{"formula": "substoichiometric polar Pca2_1 HfO2 with uncompensated oxygen vacancies occupying 3.12% of the O sublattice", "case": "film normal (001), -2% biaxial strain, Hf32O62 supercell, collective polarization reversal by polar-spacer layer role swap", "xc": "PBEsol", "remark": "the same calculation in r2SCAN+rVV10 missed its lab check; real films switch at far lower fields", "ideal coercive field from the steepest point of the switching energy profile, forward [MV/cm]": 19.0, "theoretical intrinsic coercivity from the steepest slope of the polarization-reversal path, backward [MV/cm]": 15.8}